formula, case, functional, result
"TS2 for Sc–O bond cleavage of Sc(OH)2(H2O)–OSi(OH)3 by H3PO4 in water, a cluster model of scandium silicate", "3 further explicit waters, etchant at 1 mol/L, a path on which the metal first binds the new group; at this point: H transfer", B3LYP-D4/C-PCM, distance between the central Sc and the leaving O 2.198 angstrom; modulus of the imaginary frequency ωi 604 1/cm
gas-phase protolysis ScCp2Cl + HCOOH → Sc(HCOO)Cp2 + HCl, -, ωB97X-D3(BJ), d(Sc–O) of the new bond in the first product 2.19 angstrom; MBO(Sc–O) for the new bond in the first product 1.07; q_Hirshfeld(Sc) in product 1 0.45 e; H-Cl bond length in the second product (bond formed by the reaction) 1.28 angstrom; Mayer bond order of the new H-Cl bond in the second product 0.99